Calculated properties

We ran r²SCAN on a substitutional Zr impurity at the Ti site in rhombohedral BaTiO3 (R3m, rhombohedral) and found that its d_min(Zr–O), q = 0 is 2.06 Å and its magnitude of the Zr displacement from its lattice site for defect charge 0 is 0.15 Å.